First-principles data

GGA-PBEsol predicts that the (10-10) surface of kotulskite (PdTe) (P63/mmc) (3.6 Å film) has a surface energy σ of 0.48 J/m2.

r²SCAN+D3(BJ) predicts that a neutral Rh vacancy in RhAuCuZn (F-43m) (32-atom cell) has a density of electronic states g(E) within roughly 0.4 eV on either side of the Fermi level of 0.309 states/eV per atom.